AgAu2In in F-43m, #216; PBEsol; average volume per atom: 18.0 Å3/atom